According to optB88-vdW, ZrTa2N3 in C2/m has a N(E) within ~0.4 eV of EF of 0.389 states/eV per atom.
According to AM05, Ba2HfNbO6 in P4/mmm (+4.5% shear, axes [001] and [110]) has a N(E) within ~0.2 eV of EF of 0.213 states/eV per atom.
According to HSE03, calcite-type CrBO3 has a net magnetic moment μ of 0.6 μB/atom.
According to LDA, TiMg in R-3m has a ΔHf of 0.2 eV atom⁻¹.
At the PBE+D4 level, a free-standing 2D crystal of AlPN2 (remark: doubtful) shows a hole eff. mass (directional harmonic avg.) of 1.832 m0.
According to r2SCAN, Li7TaO6 in R3 has a hole eff. mass (directional harmonic avg.) of 1.207 m0.
According to r2SCAN, a free-standing 2D crystal of BiSbTe3 has an ionization energy of 5.4 eV.
According to PBE+U, RbCaV3O9 in P-6c2 has a volume per atom of 19 Å^3/atom.
According to PBE, CoNiSi2 in Pmn21 has a ρ_calc of 6.027 g/cm^3, an avg. NN distance rNN of 2.279 Å, an a-axis length of 3.172 Å, a lattice parameter b of 5.210 Å, a unit-cell parameter c of 5.794 Å and an average Ni-site bond length (10 nearest neighbors) of 2.491 Å.
At the PBEsol level, ZrVN2 in P-3m1 shows a net magnetic moment μ of 0.0 μB/atom.
At the PBE level, a sheet of GaSe (-1.5% uniaxial strain in its plane, at right angles to a shortest lattice vector) shows a computed VBM–CBM gap of 1.9 eV.
According to PBE, CuAgNiGa in F-43m has a N(E) within ~0.2 eV of EF of 0.442 states/eV per atom and an average vF of 7.759 10⁵ m/s.
According to PBEsol, a free-standing 2D crystal of GeBrI has an avg. NN distance rNN of 2.860 Å, a thickness t measured between outermost atomic centres of 3.313 Å, an a-axis length of 4.090 Å and an average Ge-site bond length (6 nearest neighbors) of 2.887 Å.
At the PBEsol level, Mg2Cd2Te3Se in C2 ((001) biaxial strain, ε = -0.5%) shows a computed direct band gap of 1.363 eV.
At the PBEsol level, a free-standing 2D crystal of Zr3Cl4F2 (uniaxial strain of +1.5% in the sheet plane, transverse to the shortest primitive vector) shows an ionization energy of 4.0 eV.
At the Stillinger-Weber (force field) level, Zn3HgTe4 in P-43m (ordered variant in P-43m) shows a volume per atom of 30 Å^3/atom.
According to PBE, Cd2GeSiO6 in R3 (remark: doubtful) has a hole eff. mass (directional harmonic avg.) of 2.352 m0.
At the revPBE level, rutile SnO2 in P42/mnm (+1.5% uniaxial strain along [001], other dimensions held) shows a lowest optical phonon frequency at Γ (imaginary shown as negative) of 77.59 cm⁻¹.
According to SevenNet-l3i5 (machine-learned potential), HfW2TiO8 in Cmmm (+1% uniaxial strain along [001]) (remark: doubtful: it relaxed to a cell whose proportions differ from the given one's by over 8%) has a volume per atom of 12 Å^3/atom.
At the PET-OMat-S (machine-learned potential) level, Mo4RuCo in R-3m (at 1.5 GPa) shows a volume per atom of 16 Å^3/atom.
According to WC, hexagonal Co2Ge in P63/mmc (at a pressure of 20 GPa) has a N(E) within ~0.2 eV of EF of 0.931 states/eV per atom.
At the GW (G₀W₀@PBEsol) level, Al4PAs2Sb in R3m ([0001] axis strained uniaxially by +1%) shows a computed VBM–CBM gap of 1.0 eV.
According to PET-MAD-S 1.6 (machine-learned potential), CdHg3S3Se in Amm2 has a volume per atom of 27 Å^3/atom.
At the PBE level, wurtzite InN in P63mc (+1.2% biaxial strain in the (0001) plane) shows an a-axis length of 3.626 Å, a unit-cell parameter c of 5.739 Å, a ρ_calc of 6.548 g/cm^3, an avg. NN distance rNN of 2.198 Å, a minimum first-shell coordination distance d_min of In of 2.198 Å and a maximum first-shell In–neighbour separation r_max of 2.199 Å. Experiment gives unstrained InN (hexagonal, P63mc) a = 3.54, c = 5.705 Å. Experiment gives unstrained InN (wurtzite, P63mc) a density of 6.81 g/cm³ (300 K).